First-principles data

1. exchange reaction ZrHF3(g) + SiH4(g) → ZrH2F2(g) + SiH3F(g): ωB97M-V//ωB97X-D3(BJ) Eckart κ(T) for the highest transition state at T = 100 °C 1, Eckart κ(T) for the highest transition state at T = 200 °C 1, Eckart κ(T) for the highest transition state at T = 300 °C 1, Eckart κ(T) for the highest transition state at T = 400 °C 1